Computed values

Crystal & Symmetry & Theory & Result \\
\hline
SrNa₆Br₈ & No. 225 & r2SCAN+rVV10 & NN Na–Br separation 2.97 angstrom; NN Sr–Br separation 3.00 angstrom \\
NaMo2O2(PO4)(P2O7) & P-1 & r2SCAN+U & NN P–O separation 1.49 angstrom; NN Mo–O separation 1.67 angstrom; NN Na–O separation 2.39 angstrom \\